{"formula": "YOsB2", "sg": "Pnma", "case": "r2SCAN structure, axes b < a < c", "xc": "PBEsol + Boltzmann transport with a constant mean free path", "remark": "not checked against measurements", "transverse orbital magnetoresistance Δρ/ρ (averaged over three axes, with field times mean free path at 100 T nm) [%]": 2.3, "transverse orbital magnetoresistance Δρ/ρ (averaged over three axes, with field times mean free path at 1000 T nm) [%]": 67, "longitudinal orbital magnetoresistance Δρ/ρ (averaged over three axes, with field times mean free path at 100 T nm) [%]": 1.2, "longitudinal orbital magnetoresistance Δρ/ρ (averaged over three axes, with field times mean free path at 1000 T nm) [%]": 20}